Calculated properties

Crystal; Space group; Case; Functional; Remark; Electron work function [eV]
TaAu; -; (101) film, about 12 Å thick ({111} on the underlying cubic axes), with Nb for the outermost Ta; HISS; -; 4.55
IrCo₂Pt(100) surface; P4/nmm; film thickness 7.4 Å; MS-PBEl; -; 4.98
CaAg₂In; -; film, in (101̄0) orientation,, approximately 8 Å thick, indexed in the ordered unit cell, with Cu on the outermost Ag sites; HSE06; -; 3.17
TiTa₂NbC₄(110) surface; P4mm; film thickness 6.6 Å; r2SCAN; doubtful; 3.38
TiV₃(001) surface; Cmcm; film thickness 6.3 Å; vdW-DF-C09; -; 4.19
Nb2Ni2GeSi; Pmc21; (010) surface, 7.1 Å film; HSE12; -; 4.26
D019 Ti3Sn; P63/mmc; (10-10) surface, 5.1 Å film; HSEsol; -; 4.54
Ag₂In₃(100) surface; C2/m; film thickness 13.5 Å; r2SCAN+rVV10; -; 4.12
Nb₄WSi₃(101) surface; I4/mcm; film thickness 11.2 Å; r2SCAN; -; 4.04
In3Sn; Pm-3m; (111) surface, 8.1 Å film; r2SCAN; doubtful; 3.97
LaCu₂SnSb; -; film, in (110) orientation,, thickness ≈ 9 Å, indexed as {100} in the underlying tetragonal cell, Zn substituted for the outermost Cu; PBEsol; -; 3.85
CaPtPdGa2; P4/nmm; (100) surface, 6.1 Å film; v2-sregTM; -; 3.78
BaPd2Ga; P63/mmc; (10-10) surface, 7.6 Å film; r2SCAN; -; 3.04
Cu₂VS₄; -; phosphorus incorporated on the sulfur sublattice (P_S) in a sheet, substitution level 1/16; r2SCAN; doubtful; 6.00
CaPt2GaSi; P4/nmm; (100) surface, 4.1 Å film; HSE06; -; 3.75
ScTiP(100) surface; P4/nmm; film thickness 13.0 Å; HSE06; -; 3.81
In8Al; I4/mmm; (100) surface, 10.1 Å film; PBEsol; -; 3.85
Hf₂TiN₃(100) surface; P2₁/m; film thickness 5.4 Å; TM; -; 3.99
HfNi4P2; P42/mnm; (001) surface, 3.5 Å film; r2SCAN; -; 4.60
Zr₂Nb₂C₃(001) surface; C2/m; film thickness 16.0 Å; r2SCAN; -; 3.59
CoPt2Ni2; R3m; (11-20) surface, 7.9 Å film; PBEsol; -; 4.98
Zr4N5; C2/m; (001) surface, 13.6 Å film; rMS-RPBEl; -; 3.11
Hf₂NiSi₂(010) surface; C2/m; film thickness 5.8 Å; PBEsol; -; 4.32
NiZn₁₃(110) surface; C2/m; film thickness 12.0 Å; PBEsol; -; 4.55
Mg₂Sc₃Pd₄; -; film, in (0001) orientation,, approximately 9 Å thick, indexed in the ordered unit cell, with Zr on the outermost Sc sites; HSE06; -; 2.71
Ca₄RhAg₃(101̄0) surface; R3̄m; film thickness 4.4 Å; PBEsol; -; 2.61
Y₃PtZn₃Si₂; -; film, in (101̄0) orientation,, roughly 12 angstroms thick, using the ordered phase's crystallographic axes; PBEsol; -; 3.05
IrGaGe₂(110) surface; Cmcm; film thickness 3.6 Å; PBEsol; -; 4.47
Ba₄Zn₂In(101̄1) surface; R3̄m; film thickness 9.8 Å; HSE06; -; 2.15
CoAg(112̄0) surface; P3m1; film thickness 8.1 Å; rev-vdW-DF2; -; 4.53
Sc₃Se₂S(001) surface; Immm; film thickness 17.1 Å; PBEsol; -; 3.25
Cr3N2; -; (0001) film, about 7 Å thick, with O for the outermost N; HSE06; -; 5.08